Computed values

As measured, ZnP2 (black modification (type 2)) has a band gap of 1.6 eV (single crystal, 2 K, from C exciton series, E parallel to c).
Q: What does DSH give for ZnP$_{2}$ (Pna2$_{1}$)?
A: The calculated largest E$_{g}$ near the Fermi energy is 2.121 eV and the calculated energy gap between occupied and unoccupied states is 2.121 eV.

Task: estimate the WC result for V$_\text{Rb}$ (q = 0) in Rb$_{2}$ScAgF$_{6}$ (Fm-3m) (30-atom simulation cell).
Answer: calculated largest E$_{g}$ near the Fermi energy 3.896 eV and calculated energy gap between occupied and unoccupied states 0.000 eV

Q: What does r2SCAN give for W substituting for Mo (site 1 of 2) in LaAgMo2O8 (I-4) (10% W)?
A: The calculated largest E$_{g}$ near the Fermi energy is 2.855 eV and the calculated energy gap between occupied and unoccupied states is 2.855 eV.

Task: estimate the AM05 result for Mg$_{3}$HgS$_{4}$ (P-43m).
Answer: calculated largest E$_{g}$ near the Fermi energy 1.955 eV and calculated energy gap between occupied and unoccupied states 1.955 eV

Q: What does r²SCAN+D3(BJ) give for HfSn4Se10 (C2/m)?
A: The calculated largest E$_{g}$ near the Fermi energy is 0.332 eV and the calculated energy gap between occupied and unoccupied states is 0.332 eV.

Task: estimate the HSE06 result for Al$_\text{Cd}$ (site 1 of 5) in Cd$_{5}$ZnS$_{6}$ (Pm) (1 in every 20 substituted).
Answer: calculated largest E$_{g}$ near the Fermi energy 2.103 eV and calculated energy gap between occupied and unoccupied states 0.000 eV

Q: What does WC give for CuPN2 (I-42d)?
A: The calculated largest E$_{g}$ near the Fermi energy is 1.827 eV and the calculated energy gap between occupied and unoccupied states is 1.827 eV.

Task: estimate the optB88-vdW result for Se$_\text{Mo}$ (q = 0) (next to 1 S and 5 Se) in W$_{2}$Mo$_{3}$S$_{5}$Se$_{5}$ (Cm) (30-atom simulation cell).
Answer: calculated largest E$_{g}$ near the Fermi energy 0.301 eV and calculated energy gap between occupied and unoccupied states 0.055 eV